Computed values

* rhombohedral PtV8Ta3 in R3m, no. 160: r2SCAN meta-GGA (remark: metallic, and in good metals electrons carry most of the heat) Pugh ratio (K/G) 2.56, P-wave velocity VP 5.44 km/s, shear wave velocity 2.76 km/s, mean sound velocity vm 3.09 km/s, ΘD 377 K, amorphous limit of the lattice thermal conductivity 1.0 W/(m K)
* tetragonal ordered Hf0.5Zr0.5NiCuAl in P-4m2, no. 115: r2SCAN meta-GGA (remark: metallic, and in good metals electrons carry most of the heat) Pugh ratio (K/G) 2.78, P-wave velocity VP 5.32 km/s, shear wave velocity 2.62 km/s, mean sound velocity vm 2.94 km/s, ΘD 361 K, amorphous limit of the lattice thermal conductivity 1.0 W/(m K)
* orthorhombic CuRuLa in Imma, no. 74: r2SCAN meta-GGA (remark: metallic, and in good metals electrons carry most of the heat) Pugh ratio (K/G) 4.73, P-wave velocity VP 4.02 km/s, shear wave velocity 1.63 km/s, mean sound velocity vm 1.85 km/s, ΘD 210 K, amorphous limit of the lattice thermal conductivity 0.59 W/(m K)
* monoclinic ThSiO4 (thorium silicate) in P21/c, no. 14: r2SCAN meta-GGA Pugh ratio (K/G) 2.29, P-wave velocity VP 6.00 km/s, shear wave velocity 3.15 km/s, mean sound velocity vm 3.52 km/s, ΘD 453 K, amorphous limit of the lattice thermal conductivity 1.3 W/(m K)